DFT results

- hexagonal YRh4Ga6 (P-6m2, #187), Rh-site Pt (9-fold site), 1 out of 12: SCAN+rVV10 (remark: doubtful: it includes the strain energy of another functional's geometry) substitution energy -0.55 eV
- Ag5Cu4 (P-3m1): DFT-r2SCAN cell length a 2.794 Å, lattice constant c 19.79 Å, theoretical density 9.852 g/cm3, mean distance to the closest neighbouring atom 2.635 Å, shortest interatomic distance 2.479 Å
- InGaNAs (R3m), (11-20) surface, 7.4 Å film: r²SCAN+D3(BJ) electron affinity χ 4.47 eV
- tetragonal Ag3Cu(100) surface (P4/nmm, #129), t_film = 5.7 Å: DFT-HSE06 (remark: doubtful: it includes the strain energy of another functional's geometry) E_surf 0.97 J/m2